[PBE+U] elpasolite Rb2NaCoF6: net moment = 0.40 μB per atom
[PBE] K2Na2H4Se3S in Cm: energy of formation = -0.64 eV per atom
[PBEsol] lithium fluoride (LiF), (001) surface, 22.0 Å film: mean distance to the nearest neighbour = 1.996 Å, distance between the film's outermost nuclei = 20.10 Å, shortest distance between two atoms = 1.970 Å
[PBE] RuIrCo in Imm2, no. 44, (100) surface, 6.7 Å film: work function = 4.59 eV